Calculated properties

InGa2Al2P5 in R3m, +3% biaxial strain in the (11-20) plane, other dimensions held by SCAN -> calculated minimum direct band gap 1.177 eV